Calculated properties

| Formula | Symmetry | Functional | Remark | Excess enthalpy over a mechanical mixture of P6/mmm LuCo3B2 and P6/mmm LuRu3B2 [meV/atom] |
|---|---|---|---|---|
| Ru3Co3Lu2B4 | #65 | DFT-PBEsol | doubtful: the cell and its end members may not have kept one structure | 41.56 |